Calculated properties

With PBEsol ΔSCF on r2SCAN+rVV10 geometries, we obtain for a C atom (in a molecule with no bond to the surface; bonded to 3 H and O; one of 3 alike) of intact adsorbed SiPh(OMe)3 on a-SiO₂ (4.1 Si-CH₃/nm²) (0.69 nm⁻² coverage) (remark: its lab check passed, but had no case like this; one small patch, and a learned potential made the glass) a C 1s binding energy (referenced to the vacuum level of the adsorbate-free surface, calibrated to one measured line) of 291.39 eV.
Calculations on O_i in a-InGaZnO₄ (average over sites) with r2SCAN (remark: a learned potential made the glass; not checked against measurements, and a related check on crystals missed; the RPA puts such levels lower in energy) yield a (2−/0) CTL below the CBM of 0.84 eV.
Calculations on one impact of a neutral 25 eV Ar atom on chlorinated monoclinic HfO2(-111), with 2.3 terminal Cl and 6.9 bridging Cl per nm² (normal impact, in-plane distance from the aim point 0.48 Å for Cl (height 1.1 Å) and 1.72 Å for Hf (depth 0.6 Å), sample at 0 K, depths referenced to the topmost host atom, negative outward) with r2SCAN molecular dynamics (remark: one trajectory, not a mean) yield a PE gain (t = 1.2 fs) of -0.03 eV, a PE gain (t = 7.1 fs) of 0.05 eV, a PE gain (t = 13 fs) of 1.05 eV, a PE gain (t = 19.3 fs) of 6.58 eV, a PE gain (t = 23.9 fs) of 11.61 eV and a PE gain (t = 29.7 fs) of 9.18 eV.